| Formula | Functional | Remark | Result | observed |
|---|---|---|---|---|
| R3m GeTe(11-20) on F-43m ScNiBi(110) | r2SCAN+rVV10 with HSE06 band edges | this method missed its lab check | VBO (GeTe − ScNiBi) -0.37 eV | - |
| monoclinic PbTi3O7 (001)/orthorhombic AgCuS (001) stack | r2SCAN+rVV10 with HSE06 band edges | - | VBO (PbTi3O7 − AgCuS) -1.41 eV; CBO (PbTi3O7 − AgCuS) 0.72 eV | - |
| orthorhombic Sr2Nb2O7 (010)/orthorhombic FeSe2 (101) stack | r2SCAN+rVV10 with HSE06 band edges | - | VBO (Sr2Nb2O7 − FeSe2) -2.20 eV; CBO (Sr2Nb2O7 − FeSe2) 0.41 eV | - |
| orthorhombic PdSe2 (001)/orthorhombic HfGeTe4 (010) stack | r2SCAN+rVV10 with HSE06 band edges | this method missed its lab check | VBO (PdSe2 − HfGeTe4) -0.38 eV; CBO (PdSe2 − HfGeTe4) -0.40 eV | - |
| cubic GaAs (111)B/cubic AlAs (111)A stack, lattice match 3 | r2SCAN+rVV10 | not checked against measurements | VBO (GaAs − AlAs) 0.54 eV; CBO (GaAs − AlAs) -0.21 eV | the interface of AlAs with GaAs: valence band offset = 0.53 eV (GaAs's edge is the higher, difference of averaged experimental offsets); the interface of GaAs with AlAs: conduction band offset = 0.29 eV (AlAs's edge is the higher, 300 K) |
| P63/mmc LaSeF(0001) on C2/c SrSiO3(10-1) | r2SCAN+rVV10 with HSE06 band edges | - | VBO (LaSeF − SrSiO3) 2.10 eV; CBO (LaSeF − SrSiO3) -1.91 eV | - |
| tetragonal CuAlSe2 (101)/chalcopyrite MgGeP2 (101) stack, lattice match 2 | HSE06 | this method missed its lab check | VBO (CuAlSe2 − MgGeP2) 0.05 eV | - |
| P41212 MgAs4(100) on R3c BiAlO3(11-20) | r2SCAN+rVV10 with HSE06 band edges | - | VBO (MgAs4 − BiAlO3) 2.19 eV; CBO (MgAs4 − BiAlO3) 0.03 eV | - |
| tetragonal Ba2ZrO4 (001)/tetragonal Pb2ZrTiO6 (110) [perovskite (100)] stack | r2SCAN+rVV10 with HSE06 band edges | - | VBO (Ba2ZrO4 − Pb2ZrTiO6) -0.86 eV; CBO (Ba2ZrO4 − Pb2ZrTiO6) 0.63 eV | - |
| cuprite Cu2O (111)/rhombohedral Sb2TeSe2 (0001) stack | r2SCAN+rVV10 with HSE06 band edges | this method missed its lab check | VBO (Cu2O − Sb2TeSe2) 0.01 eV | - |
| cubic CuCl (110)/cubic Si (110) stack, lattice match 2 | r2SCAN+rVV10 with HSE06 band edges | this method missed its lab check | VBO (CuCl − Si) 0.02 eV | - |
| orthorhombic KNbO3 (100)/orthorhombic SrBi2Ta2O9 (100) stack | r2SCAN+rVV10 with HSE06 band edges | - | VBO (KNbO3 − SrBi2Ta2O9) 0.28 eV; CBO (KNbO3 − SrBi2Ta2O9) -0.17 eV | - |
| tetragonal ZnSnAs2 (100)/tetragonal CdSnAs2 (100) stack, lattice match 2 | r2SCAN+rVV10 with dielectric-dependent hybrid r2SCAN band edges | not checked against measurements | VBO (ZnSnAs2 − CdSnAs2) 0.04 eV | - |
| tetragonal AgInS2 (101)/tetragonal ZnGeAs2 (101) stack, lattice match 2 | HSE06 | this method missed its lab check | VBO (AgInS2 − ZnGeAs2) -0.40 eV; CBO (AgInS2 − ZnGeAs2) 0.01 eV | - |
| tetragonal Bi2OS2 (001)/cubic CsH (100) stack | r2SCAN+rVV10 with HSE06 band edges | - | VBO (Bi2OS2 − CsH) -0.16 eV; CBO (Bi2OS2 − CsH) -2.72 eV | - |
| stannite Cu2CdGeTe4 (110)/tetragonal Pb2ZrTiO6 (100) [perovskite (110)] stack | r2SCAN+rVV10 with HSE06 band edges | - | VBO (Cu2CdGeTe4 − Pb2ZrTiO6) 2.18 eV; CBO (Cu2CdGeTe4 − Pb2ZrTiO6) -0.48 eV | - |
| I4/mmm BaO2(110) on P3121 BeF2(10-10) | r2SCAN+rVV10 with HSE06 band edges | - | VBO (BaO2 − BeF2) 6.24 eV; CBO (BaO2 − BeF2) -0.97 eV | - |
| rhombohedral RbYS2 (0001)/trigonal BaMg2Bi2 (0001) stack | r2SCAN+rVV10 with HSE06 band edges | this method missed its lab check | VBO (RbYS2 − BaMg2Bi2) 0.05 eV | - |
| tetragonal CdSiAs2 (101)/tetragonal AgGaS2 (101) stack | r2SCAN+rVV10 with dielectric-dependent hybrid r2SCAN band edges | this method missed its lab check | VBO (CdSiAs2 − AgGaS2) 0.53 eV; CBO (CdSiAs2 − AgGaS2) -0.58 eV | - |
| cubic CuBr (100)/tetragonal ZnSnP2 (100) stack, lattice match 2 | r2SCAN+rVV10 with HSE06 band edges | not checked against measurements | VBO (CuBr − ZnSnP2) 0.13 eV | - |
| R-3m Ba3P2O8(0001) on F-43m InSb(111)A | r2SCAN+rVV10 with HSE06 band edges | - | VBO (Ba3P2O8 − InSb) -2.61 eV; CBO (Ba3P2O8 − InSb) 4.38 eV | - |
| monoclinic TaON (100)/orthorhombic Cd2GeAs4 (001) stack | r2SCAN+rVV10 with HSE06 band edges | - | VBO (TaON − Cd2GeAs4) -2.43 eV; CBO (TaON − Cd2GeAs4) -0.09 eV | - |
| pyrochlore La2Sn2O7 (100)/tetragonal Ba3SiO5 (001) stack | r2SCAN+rVV10 with HSE06 band edges | - | VBO (La2Sn2O7 − Ba3SiO5) -0.54 eV; CBO (La2Sn2O7 − Ba3SiO5) -1.03 eV | - |
| F-43m GaSb(100) on F-43m CuI(100), fit 2 | r2SCAN+rVV10 | not checked against measurements | VBO (GaSb − CuI) -0.14 eV | - |
| hexagonal LiO (10-12)/PbFCl-type BaHCl (001) stack | r2SCAN+rVV10 with HSE06 band edges | - | VBO (LiO − BaHCl) 0.84 eV; CBO (LiO − BaHCl) 0.77 eV | - |
| cubic CeO2 (111)/cubic BP (111)B stack | r2SCAN+rVV10 with HSE06 band edges | - | VBO (CeO2 − BP) -2.62 eV; CBO (CeO2 − BP) -1.09 eV | - |
| cubic PbSe (111)/trigonal CaMg2As2 (0001) stack | r2SCAN+rVV10 with HSE06 band edges | this method missed its lab check | VBO (PbSe − CaMg2As2) -0.07 eV; CBO (PbSe − CaMg2As2) -1.76 eV | - |
| cubic C (110)/cubic Rb2PbCl6 (110) stack | r2SCAN+rVV10 with HSE06 band edges | - | VBO (C − Rb2PbCl6) 0.30 eV; CBO (C − Rb2PbCl6) 3.31 eV | - |
| 4H SiC(0001)A on R3m MoS2(0001) | r2SCAN+rVV10 with HSE06 band edges | - | VBO (SiC − MoS2) -1.48 eV; CBO (SiC − MoS2) 0.25 eV | - |
| monoclinic Ca3V2O8 (100)/orthorhombic FeSe2 (001) stack | r2SCAN+rVV10 with HSE06 band edges | - | VBO (Ca3V2O8 − FeSe2) -3.05 eV; CBO (Ca3V2O8 − FeSe2) 0.41 eV | - |
| cubic PbTe (110)/cubic GaP (110) stack | r2SCAN+rVV10 with HSE06 band edges | this method missed its lab check | VBO (PbTe − GaP) 0.11 eV; CBO (PbTe − GaP) -1.89 eV | - |
| hexagonal InN (10-10)/CdSb-type ZnAs (001) stack | r2SCAN+rVV10 with HSE06 band edges | - | VBO (InN − ZnAs) -1.24 eV; CBO (InN − ZnAs) -1.46 eV | - |